DFT results

r2SCAN+rVV10 predicts that a neutral native B interstitial (B<sub>i</sub>) in hexagonal BCo<sub>6</sub>Si<sub>2</sub> (P-62m) (27 atoms per supercell, pure elements as reference) has a defect formation energy of 1.8 eV.